DFT results

compound & symmetry & functional & shear modulus times atomic spacing, normalized by the random-phase approximation (RPA) surface energy \\
\hline
tetragonal Hf2Zn & I4/mmm & derived from r2SCAN, and from the RPA on the lowest face (on RPBE's orbitals, with r2SCAN's relaxation) & 9.7 \\